crystal & space group & case & theory & remark & surface energy [J/m2] \\
\hline
Sr6RhSb2 & P-62m & (10-10) surface, 15.0 Å film & r2SCAN+SOC & doubtful: it includes the strain energy of another functional's geometry & 0.41 \\
HfTa$_{4}$C$_{5}$ & I4/mmm & (001) surface, 11.2 Å film & PET-OMat-S (machine-learned potential) & - & 1.24 \\
Ba$_{2}$MgAl$_{2}$As$_{4}$ & C2/m & (010) surface, 4.0 Å film & SCAN+rVV10 & doubtful: it includes the strain energy of another functional's geometry & 0.63 \\
SrPdTe & I4$_{1}$md & (110) surface, 9.4 Å film & SCAN+rVV10 & doubtful: it includes the strain energy of another functional's geometry & 0.68 \\
Ta2W3Mo4 & P-3m1 & (11-20) surface, 4.5 Å film & PET-OMat-S (machine-learned potential) & - & 2.79 \\
CaCoMnGe$_{2}$ & I-4m2 & (100) surface, 3.9 Å film & r2SCAN & doubtful: it includes the strain energy of another functional's geometry & 1.23 \\
Mo$_{5}$Ir$_{4}$Ni & P4/mmm & (110) surface, 7.7 Å film & HSE06 & doubtful: it includes the strain energy of another functional's geometry & 3.33 \\
SrBi$_{2}$O$_{6}$ & P-31m & (11-20) surface, 8.4 Å film & optB88-vdW & doubtful: it includes the strain energy of another functional's geometry & 1.14 \\